ZB AlN containing 25% magnesium and 25% titanium (cation basis), relaxed lattice parameters and positions (zero stress), one Al24Mg12Ti12N48 SQS, no configurational averaging
functional: DFT-PBEsol
remark: not checked against measurements
energy relative to the wurtzite phase: 79.4 meV per formula unit

bare W(110), reaction Mo(NtBu)2(NMe2)2 → Mo(NtBu)(NMe2)2* + NtBu* (Mo(NtBu)2(NMe2)2 = bis(tert-butylimido)bis(dimethylamido)molybdenum) at a full inhibitor layer of ethanol (bound by EtOH → C2H5O* + ½ H2; 6.7 per nm²), 1.48 nm² cell
functional: optB88-vdW//r²SCAN+rVV10
remark: not checked against measurements; a structure isn't fully relaxed; from a constrained structure, not a true saddle; its electronic state is in doubt; the inhibitors move aside, over an unknown barrier
transition-state energy (relative to the separated reactants): 6.58 eV
activation barrier (from the adsorbed state): 7.65 eV
shift of the transition-state energy by the inhibitor (inhibited less uninhibited surface, each at its best site): 11.08 eV

a single Cu adatom at an A step (with a square microfacet), with Ti in every second site of its edge, of Cu(111)
functional: DFT-PBEsol
remark: the same calculation in r2SCAN+rVV10 missed its lab check on barriers; the added element's arrangement is assumed
hopping barrier on the upper terrace: 0.048 eV
hopping barrier along the step's foot: 0.426 eV
barrier for descending the step by a hop, from its upper edge: 0.510 eV
Ehrlich-Schwoebel barrier by a hop (descent saddle less terrace saddle): 0.235 eV
barrier for descending the step by exchange, from its upper edge: 0.147 eV
Ehrlich-Schwoebel barrier by exchange (descent saddle less terrace saddle): -0.128 eV

Ge6Lu4Rh7 (#229), r2SCAN-relaxed structure
functional: r²SCAN + Boltzmann transport with a constant relaxation time
remark: this method missed its lab check on Hall coefficients for a constant mean free path; the mean Hall coefficient's sign depends on the scattering that is assumed
ordinary weak-field Hall coefficient at 295 K (negative if electron-like): -0.191 ×10⁻¹⁰ m³/C

substitutional CH at the Te site in a freestanding GaTe monolayer
functional: rev-vdW-DF2
remark: such values missed their lab check
transition level above valence band (+1/0): -0.25 eV
transition level below conduction band (+1/0): 1.70 eV
transition level relative to the vacuum level (+1/0): -5.74 eV
transition level above valence band (0/-1): 0.40 eV
transition level below conduction band (0/-1): 1.06 eV
transition level relative to the vacuum level (0/-1): -5.10 eV

wurtzite AlN doped with Zr (6.25% of cation sites), charge-compensated by cation vacancies (2.08% of cation sites), (0001) film, εxx = εyy = +1%, single SQS cell (Al44Zr3N48)
functional: DFT-r2SCAN
remark: not checked against measurements
lattice constant a: 3.184 Å
lattice constant c: 4.930 Å

Ru-rich (1 1 1) antiphase boundary with displacement vector 1/2[1 -1 1] in CsCl-type RuAl
functional: r²SCAN + Landauer transport
remark: this method missed its lab check on pure metals' clean boundaries
specific resistance: 3.40 fΩ m²
mean electron reflection probability: 82.5 %
Landauer conductance per area: 0.2429 ×10¹⁵ S/m²

SiH2(NHtBu)2 adsorbed on Si(111), with one CH3 on each top Si atom, molecular adsorbate, areal density 0.65 nm⁻²
functional: r²SCAN+rVV10
net Bader charge on the adsorbate: 0.00 e
vacuum level shift on adsorption: -0.04 eV

gaseous SrH⁻, singlet, anion of: strontium monohydride
functional: ωB97X-D3(BJ)
Hirshfeld charge on the Sr atom: -0.59 e
Hirshfeld charge on the H atom: -0.41 e

Hf0.5Zr0.5O2 doped with 12.5% Nb (cation-site basis) in the polar orthorhombic Pca2_1 phase, with 3.12% cation vacancies (cation-site basis) as charge compensation, zero stress, single Zr14Hf13Nb4O64 SQS cell, homogeneous polarization switching with polar and spacer layers interchanged
functional: DFT (LDA)
remark: not checked against measurements
switching barrier: 59.4 meV per formula unit
energy of the reversed state relative to the start, with the dopants left in place: 7.8 meV per formula unit
spontaneous polarization (half the charge switched along c): 59.9 μC/cm²

a shorted capacitor of tetragonal (P4mm) PbTiO3 (001) between Pt(001) electrodes, 17 cation planes thick, ending in TiO2, at -2% biaxial strain, fcc Pt strained to fit the film, abrupt single-domain model, planes counted from the interface that the polarization points away from
functional: r²SCAN+rVV10
remark: not checked against measurements
density of states at the Fermi level in cation plane 13: 0.00013 per eV per cation
density of states at the Fermi level in cation plane 14: 0.00048 per eV per cation
density of states at the Fermi level in cation plane 15: 0.0098 per eV per cation
density of states at the Fermi level in cation plane 16: 0.027 per eV per cation
density of states at the Fermi level in cation plane 17: 0.26 per eV per cation

Ge (Fd-3m), Zr on Ge's site at the intrinsic stacking fault on (111), charge 0, relative to its site in the bulk
functional: HSE06 on r²SCAN geometries (VASP)
remark: not checked against measurements; a lower structure may be missing
site energy (0.4 Å from the fault's middle, in hexagonal stacking): -0.435 eV
site energy (2.9 Å from the fault's middle, in hexagonal stacking): -0.112 eV
site energy (3.7 Å from the fault's middle, in cubic stacking): -0.455 eV

gaseous MnS2, name: manganese disulfide
functional: ωB97M-V//ωB97X-D3(BJ)
remark: spin-contaminated
ground-state spin multiplicity: 4

a-SiO2 with a surface OH coverage of 4.1 per nm², reaction [C4H11O2Si]* + Ru(tmm)(CO)3 → [C4H11O2Si]Ru(tmm)(CO)2* + CO (Ru(tmm)(CO)3 = tricarbonyl(trimethylenemethane)ruthenium) at a full inhibitor layer of butyltrihydroxysilane (bound by Si(nBu)(OH)3 + H* → SiC4H11O2* + H2O; 2.8 per nm²), less one molecule per cell,, simulation cell cross-section 1.45 nm²
functional: r²SCAN+rVV10
remark: not checked against measurements; one patch of a glass that a learned potential made; the slab has a lower form
reaction energy (from the separated reactants to the adsorbed products): 0.82 eV
reaction energy (from the separated reactants to the separated products): 1.02 eV

chlorine at the coincidence-lattice interface of rhodium (111) with the titanium-terminated (111) face of TiN, area per solute 1.00 nm², supercell with 16:13 surface cells, rotation angle 13.9°, in-plane strains in TiN of -0.4% and -0.4%
functional: RPBE
remark: the same calculation in r2SCAN missed its lab check; an idealized interface, with no sites tried inside the TiN; the conductor would break within itself first
Rice-Wang change in the work of separation per solute atom (negative if embrittling) (solute on the Rh fracture surface): -3.97 eV

amorphous HfO2 with 6.7 OH per nm², reaction O-H* + HfCp(NMe2)3 → O-Hf(C5H5)(NMe2)2* + HNMe2 (HfCp(NMe2)3 = (cyclopentadienyl)tris(dimethylamido)hafnium) at a full inhibitor layer of ethanethiol (bound by EtSH + OH* → C2H5S* + H2O; 3.3 per nm²), less one molecule per cell,, 1.19 nm² cell
functional: r²SCAN+rVV10
remark: not checked against measurements; a lower path may exist; one patch of a glass that a learned potential made
transition-state energy (relative to the separated reactants): 0.17 eV
activation barrier (from the adsorbed state): 1.39 eV
shift of the transition-state energy by the inhibitor (inhibited less uninhibited surface, each at its best site): 1.90 eV

TiCl4 adsorbed at the bare (110) facet of GaAs, molecular adsorbate, areal density 0.74 nm⁻²
functional: RPA@PBEsol//r²SCAN+rVV10
remark: not checked against measurements
adsorption energy (negative if bound): -1.00 eV

(2×2) oxygen-covered Ru(0001) surface (¼ ML in threefold hcp sites), reaction H2 → H* + H* (on the surface's metal atoms), simulation cell cross-section 1.01 nm²
functional: rev-vdW-DF2//r²SCAN+rVV10
remark: r2SCAN+rVV10 missed its lab check on barriers
activation barrier (from the adsorbed state): 0.10 eV
transition-state energy (relative to the separated reactants): -0.44 eV

SiH3Cl/Mo(111)
functional: detailed balance with unit sticking on optB88-vdW//rev-vdW-DF2
remark: the same calculation in rev-vdW-DF2 missed its lab check on binding energies; some starts fell apart, so it may be short-lived
log10 of the desorption rate constant in s⁻¹ (200 °C): -3.7
log10 of the desorption rate constant in s⁻¹ (300 °C): -0.2
log10 of the desorption rate constant in s⁻¹ (400 °C): 2.1

gas-phase ion-pair dissociation e⁻ + C2H3F → C2H3⁺ + F⁻ + e⁻, parent molecule: fluoroethylene
functional: PBE0-D3(BJ)//ωB97X-D3(BJ)
remark: not checked against measurements
thermochemical threshold energy at 0 K: 10.72 eV

atomic H adsorbed on hydroxylated bixbyite Y2O3(111), with 3.1 bridging OH per nm², coverage of 0.52 nm⁻²
functional: HSE06-D3//r²SCAN+rVV10
remark: not checked against measurements
adsorption energy (negative if bound): -1.48 eV
adsorption energy (against half a free H2 molecule): 0.78 eV

substitutional O at an inner N site in a freestanding WSi2N4 monolayer
functional: dielectric-dependent range-separated hybrid r²SCAN
remark: such values missed their lab check
transition level above valence band (+1/-1): 2.22 eV
transition level below conduction band (+1/-1): 1.04 eV
transition level relative to the vacuum level (+1/-1): -3.57 eV

clean (-111) face of ZrO2 in the monoclinic phase, surface Zr atom (bonded to 5 O, and to F of the adsorbate; 1.4 Å below the adsorbate-free surface's top heavy atom) beside reacted XeF2 (split into Xe (on Zr) and 2 × F (on Zr)), surface coverage 0.75 nm⁻²
functional: PBEsol ΔSCF on r²SCAN+rVV10 geometries
remark: its lab check passed, but had no case like this; its calibration, in a metal, may not carry over; other products may be lower; less sure for a transition metal in a compound
core-level Zr 3d5/2 binding energy (from the vacuum level of the adsorbate-free surface, calibrated to one measured line): 186.51 eV

formation of the F⁺ fragment ion from gaseous CoOF⁺ by neutral loss of CoO
functional: ωB97M-V//ωB97X-D3(BJ)
remark: not checked against measurements; a ground state's spin is unsure; spin-contaminated
dissociation energy at 0 K: 10.93 eV